compound & symmetry & system & functional & remark & interatomic distance r(As–Be) to the 4th closest Be atom [Å] & bond-stretching force constant k between As and its 4th closest Be atom [eV/Å²] \\
\hline
wurtzite BeO & P63mc & As on O's site, neutral, 1 unpaired electron & HSE06 hybrid DFT & its small supercell probably lowers the symmetry; from a small supercell, whose images affect the defect strongly & 2.05 & 7.8 \\